{"formula": "BeO2Zn", "sg": "P3m1", "case": "-0.75% equibiaxial strain in (0001)", "xc": "DFT-PBEsol", "mean electronic relative permittivity": 3.938, "long-wavelength refractive index (mean over directions)": 1.984, "birefringence (extraordinary less ordinary index)": 0.060}
{"formula": "rocksalt HK", "measured": "refractive index 1.453 (at 589 nm, 298 K)", "xc": "DFT-PBE", "mean electronic relative permittivity": 2.723, "long-wavelength refractive index (mean over directions)": 1.650, "birefringence (extraordinary less ordinary index)": 0.000}